Boltzmann transport at a constant relaxation time (r2SCAN's bands fitted to HSE06's, with spin-orbit coupling) predicts that α-SnS in Pnma (temperature: 600, bands: hse06, doping: 19) has a Seebeck coefficient with 10¹⁹ holes per cm³ at 600 K from the bands alone of 397 μV/K, a conductivity mass with 10¹⁹ holes per cm³ at 600 K of 0.57 mₑ, a complexity factor with 10¹⁹ holes per cm³ at 600 K of 2.7, a peak power factor with holes at 600 K for 10 fs of 22.0 μW/(cm K²), a peak power factor with holes at 600 K for 10 fs along the best axis of 40.7 μW/(cm K²) and a ratio of the best axis's peak power factor with holes at 600 K to the worst axis's at that doping of 5.9. Boltzmann transport at a constant relaxation time (r2SCAN's bands fitted to HSE06's, with spin-orbit coupling) gives B1 lanthanum mononitride (temperature: 600, bands: hse06, doping: 19) a Seebeck coefficient with 10¹⁹ holes per cm³ at 600 K from the bands alone of 487 μV/K, a conductivity mass with 10¹⁹ holes per cm³ at 600 K of 0.71 mₑ, a complexity factor with 10¹⁹ holes per cm³ at 600 K of 5.5, a peak power factor with holes at 600 K for 10 fs of 75.0 μW/(cm K²), a peak power factor with holes at 600 K for 10 fs along the best axis of 75.0 μW/(cm K²) and a ratio of the best axis's peak power factor with holes at 600 K to the worst axis's at that doping of 1.0. Boltzmann transport at a constant relaxation time (r2SCAN's bands fitted to HSE06's, with spin-orbit coupling) gives TlRh5S8 in C2/m (temperature: 600, bands: hse06, doping: 19) a Seebeck coefficient with 10¹⁹ holes per cm³ at 600 K from the bands alone of 479 μV/K, a conductivity mass with 10¹⁹ holes per cm³ at 600 K of 1.07 mₑ, a complexity factor with 10¹⁹ holes per cm³ at 600 K of 2.7, a peak power factor with holes at 600 K for 10 fs of 27.2 μW/(cm K²), a peak power factor with holes at 600 K for 10 fs along the best axis of 34.2 μW/(cm K²) and a ratio of the best axis's peak power factor with holes at 600 K to the worst axis's at that doping of 1.5. Boltzmann transport at a constant relaxation time (r2SCAN's bands fitted to HSE06's, with spin-orbit coupling) predicts that Sb2Te3 in Pnma (temperature: 600, bands: hse06, doping: 19) has a Seebeck coefficient with 10¹⁹ holes per cm³ at 600 K from the bands alone of 290 μV/K, a conductivity mass with 10¹⁹ holes per cm³ at 600 K of 0.35 mₑ, a complexity factor with 10¹⁹ holes per cm³ at 600 K of 1.6, a peak power factor with holes at 600 K for 10 fs of 13.2 μW/(cm K²), a peak power factor with holes at 600 K for 10 fs along the best axis of 17.2 μW/(cm K²) and a ratio of the best axis's peak power factor with holes at 600 K to the worst axis's at that doping of 1.5. Boltzmann transport at a constant relaxation time (r2SCAN's bands fitted to HSE06's, without spin-orbit coupling) gives orthorhombic dibismuth tritelluride in No. 70 (temperature: 600, bands: hse06, doping: 19) a Seebeck coefficient with 10¹⁹ holes per cm³ at 600 K from the bands alone of 414 μV/K, a conductivity mass with 10¹⁹ holes per cm³ at 600 K of 1.03 mₑ, a complexity factor with 10¹⁹ holes per cm³ at 600 K of 1.4, a peak power factor with holes at 600 K for 10 fs of 29.0 μW/(cm K²), a peak power factor with holes at 600 K for 10 fs along the best axis of 35.6 μW/(cm K²) and a ratio of the best axis's peak power factor with holes at 600 K to the worst axis's at that doping of 1.5. Boltzmann transport at a constant relaxation time (r2SCAN's bands fitted to HSE06's, without spin-orbit coupling) predicts that triclinic TaRe5Te8 in No. 1 (temperature: 600, bands: hse06, doping: 19) has a Seebeck coefficient with 10¹⁹ holes per cm³ at 600 K from the bands alone of 441 μV/K, a conductivity mass with 10¹⁹ holes per cm³ at 600 K of 0.89 mₑ, a complexity factor with 10¹⁹ holes per cm³ at 600 K of 2.3, a peak power factor with holes at 600 K for 10 fs of 24.3 μW/(cm K²), a peak power factor with holes at 600 K for 10 fs along the best axis of 30.8 μW/(cm K²) and a ratio of the best axis's peak power factor with holes at 600 K to the worst axis's at that doping of 2.5. Boltzmann transport at a constant relaxation time (r2SCAN's bands fitted to HSE06's, with spin-orbit coupling) predicts that rhombohedral CdAlSbTe in No. 160 (temperature: 600, bands: hse06, doping: 19) has a Seebeck coefficient with 10¹⁹ holes per cm³ at 600 K from the bands alone of 313 μV/K, a conductivity mass with 10¹⁹ holes per cm³ at 600 K of 0.47 mₑ, a complexity factor with 10¹⁹ holes per cm³ at 600 K of 1.3, a peak power factor with holes at 600 K for 10 fs of 15.6 μW/(cm K²), a peak power factor with holes at 600 K for 10 fs along the best axis of 16.6 μW/(cm K²) and a ratio of the best axis's peak power factor with holes at 600 K to the worst axis's at that doping of 1.2.